DFT (PBE) gives omega-hafnium metal a density of states within about 0.2 eV of the Fermi level of 0.852 states/eV per atom, a shear modulus (Hill average) of 61.17 GPa, a Young's modulus (Hill average) of 154.5 GPa, an energy relative to the hcp structure of 44.37 meV/atom, a Poisson's ratio (Hill average) of 0.263 and a longitudinal speed of sound in a polycrystal of 3.778 km/s. Experimentally, Hf (P63/mmc) has a Young's modulus of 137.29 GPa (298 K) and a longitudinal speed of sound of 3.86 km/s (ultrasonic). Experimentally, Hf (hcp, P63/mmc) has a shear modulus of 56 GPa and a Poisson's ratio of 0.26. rSCAN predicts that ZrTiN2 (space group R-3m) has a density of states within about 0.2 eV of the Fermi level of 0.379 states/eV per atom and a mean Fermi velocity of 7.120 10⁵ m/s. r2SCAN meta-GGA predicts that CaFeH3 (space group Pm-3m) (remark: doubtful) has a density of states within about 0.2 eV of the Fermi level of 0.163 states/eV per atom and a spin polarisation near the Fermi level of 45.28 %. r2SCAN meta-GGA gives monoclinic Si4CSn3 (space group No. 6) (ε_[010] = +2%, uniaxial) a density of states within about 0.2 eV of the Fermi level of 0.147 states/eV per atom, an energy relative to the unstrained cell of 2.883 meV/atom and a uniaxial stress, positive in tension of 1.834 GPa. DFT (PBEsol) predicts that orthorhombic AgCo3 (space group No. 44) (under +4.5% shear between [001] and [010]) has a density of states within about 0.2 eV of the Fermi level of 0.894 states/eV per atom, a spin polarisation near the Fermi level of -63.31 %, a largest spin moment on one atom of 1.693 μB, an energy relative to the unstrained cell of 2.612 meV/atom and a shear stress of 1.569 GPa. PBE+D3(BJ) predicts that LaVSe4 (space group P2/m) has a density of states within about 0.2 eV of the Fermi level of 0.642 states/eV per atom, a spin polarisation near the Fermi level of 61.06 % and a largest spin moment on one atom of 1.470 μB. rSCAN gives orthorhombic MoHf2NbC4 (space group No. 35) a density of states within about 0.2 eV of the Fermi level of 0.671 states/eV per atom. WC predicts that cubic CdAgMg2 (space group No. 225) (under 4 GPa) has a density of states within about 0.2 eV of the Fermi level of 0.252 states/eV per atom and a mean Fermi velocity of 13.30 10⁵ m/s. DFT (PBEsol) gives orthorhombic ZnHg2Se2Te (space group No. 71) (using the Cd2ZnSe2Te cell parameters) a density of states within about 0.2 eV of the Fermi level of 0.454 states/eV per atom. r2SCAN+rVV10 gives tetragonal Sn2K2H5Br (space group No. 123) (under 1 GPa) (remark: doubtful) a density of states within about 0.2 eV of the Fermi level of 0.066 states/eV per atom. WC predicts that orthorhombic ordered Zr0.5Ti0.5Si (space group No. 26) ((001) plane strained biaxially by +2.4%) has a density of states within about 0.2 eV of the Fermi level of 0.307 states/eV per atom. DFT (PBEsol) gives cubic Pd5Zr (space group No. 216) a density of states within about 0.2 eV of the Fermi level of 0.730 states/eV per atom. DFT (PBEsol) predicts that TiCo (space group Pm-3m) (remark: doubtful) has a density of states within about 0.2 eV of the Fermi level of 1.066 states/eV per atom, a spin polarisation near the Fermi level of 16.33 % and a largest spin moment on one atom of 0.750 μB. WC gives tetragonal Al2IrTi (space group No. 139) a density of states within about 0.2 eV of the Fermi level of 0.808 states/eV per atom, a mean Fermi velocity of 2.707 10⁵ m/s, a spin polarisation near the Fermi level of 78.64 % and a largest spin moment on one atom of 0.973 μB. DFT (PBEsol) predicts that hexagonal Pd6Ge2Si (space group No. 174) ((0001) in-plane biaxial strain of -3.6%, no out-of-plane cell relaxation) has a density of states within about 0.2 eV of the Fermi level of 0.189 states/eV per atom, an energy relative to the unstrained cell of 53.40 meV/atom and a mean in-plane stress, positive in tension of -17.96 GPa. DFT (PBEsol) gives tetragonal Ni3Co3Fe2 (space group No. 99) a density of states within about 0.2 eV of the Fermi level of 0.812 states/eV per atom, a spin polarisation near the Fermi level of -52.90 % and a largest spin moment on one atom of 2.691 μB. DFT (PBE) gives Sn2Si3 (space group Imm2) (+1.5% shear strain between [100] and [001]) a density of states within about 0.2 eV of the Fermi level of 0.074 states/eV per atom, an energy relative to the unstrained cell of 0.831 meV/atom and a shear stress of 0.671 GPa. DFT (PBE) gives orthorhombic NiPtMo (space group No. 44) a density of states within about 0.2 eV of the Fermi level of 0.677 states/eV per atom and a mean Fermi velocity of 4.210 10⁵ m/s. PBE+D3(BJ) predicts that trigonal Nb2SnS6 (space group No. 164) (using the SnPt2S6 cell parameters) has a density of states within about 0.2 eV of the Fermi level of 0.600 states/eV per atom. DFT-LDA gives Rh (space group Fm-3m) a density of states within about 0.2 eV of the Fermi level of 1.326 states/eV per atom and a mean Fermi velocity of 6.060 10⁵ m/s. r2SCAN meta-GGA gives rhombohedral InPdAg2Au (space group No. 160) ((0001) in-plane biaxial strain of -3.6%, no out-of-plane cell relaxation) a density of states within about 0.2 eV of the Fermi level of 0.273 states/eV per atom, an energy relative to the unstrained cell of 34.98 meV/atom and a mean in-plane stress, positive in tension of -9.853 GPa. r2SCAN meta-GGA predicts that TiCoGe2Si2 (space group R3m) has a density of states within about 0.2 eV of the Fermi level of 0.321 states/eV per atom. DFT (PBE) predicts that WAl3 (space group I4/mmm) has a density of states within about 0.2 eV of the Fermi level of 0.678 states/eV per atom and a mean Fermi velocity of 3.998 10⁵ m/s. DFT (PBE) gives L12 Au3Ni (ε_[110] = -1.5%, uniaxial) (remark: doubtful) a density of states within about 0.2 eV of the Fermi level of 0.627 states/eV per atom and a mean Fermi velocity of 4.972 10⁵ m/s.